DFT results

## cubic ReBaO3 in Pm-3m, No. 221, bismuth-on-rhenium substitution, 25% Bi doping
r2SCAN results
remark: doubtful
average DOS within approximately ±0.4 eV of the Fermi level: 0.460 states/eV per atom

## trigonal CdTiYSi2 in P3m1, No. 156
PBE results
average DOS within approximately ±0.4 eV of the Fermi level: 0.529 states/eV per atom

## bcc barium metal
PBE+D4 results
average DOS within approximately ±0.4 eV of the Fermi level: 1.335 states/eV per atom
single-crystal elastic constant C11: 8.00 GPa
single-crystal elastic constant C12: 8.01 GPa
single-crystal elastic constant C44: 9.99 GPa
expt.: C11 = 12.6 GPa (single crystal), C12 = 8 GPa (single crystal), C44 = 9.5 GPa (single crystal)

## hexagonal NbMoSe4 in P-6m2, No. 187, chlorine-on-selenium substitution (next to 3 Nb), 6.25% Cl doping
vdW-DF-cx results
average DOS within approximately ±0.4 eV of the Fermi level: 0.300 states/eV per atom

## rhombohedral Hf2CN in R-3m, No. 166
r2SCAN results
average DOS within approximately ±0.4 eV of the Fermi level: 0.205 states/eV per atom

## monoclinic SnHfZr2Te8 in P2/m, No. 10
PBE+D3(BJ) results
average DOS within approximately ±0.4 eV of the Fermi level: 0.425 states/eV per atom

## Hf2NbMoN4 in P-6m2, neutral Mo vacancy, 32-atom cell
PBEsol results
average DOS within approximately ±0.4 eV of the Fermi level: 0.393 states/eV per atom

## ZrTiPt2Te8 in P2/m
LDA (VWN) results
average DOS within approximately ±0.4 eV of the Fermi level: 0.433 states/eV per atom